{"compound": "IrRu", "space_group": "P4/mmm, no. 123", "system": "in the NbIr lattice", "method": "PBEsol", "electronic density of states near the Fermi level (within about 0.2 eV) [states/eV per atom]": 1.144, "mean carrier speed at the Fermi energy [10⁵ m/s]": 5.748, "directionally averaged bare plasma frequency [eV]": 8.899, "in-plane Drude plasma frequency [eV]": 9.046, "intraband plasma frequency ωp (E ∥ c) [eV]": 8.597, "direction-averaged ρλ [10⁻¹⁶ Ω m²]": 4.176}
{"compound": "B1 LaTe", "method": "PET-MAD-S 1.6 (machine-learned potential)", "remark": "without LO-TO splitting", "highest optical phonon frequency at Γ [1/cm]": 143}
{"compound": "LiNaO₂", "space_group": "P4/mmm, no. 123", "method": "revPBE", "electronic density of states near the Fermi level (within about 0.2 eV) [states/eV per atom]": 2.050, "mean carrier speed at the Fermi energy [10⁵ m/s]": 1.168}
{"compound": "HfO₄Ti", "space_group": "C2/m, no. 12", "system": "ε_biax = +3% in the (010) plane, all other strains zero", "method": "PBE", "mean NN distance [Å]": 1.981, "shortest O–neighbor distance in the first coordination shell [Å]": 1.885, "maximum first-shell bond length around oxygen [Å]": 2.189}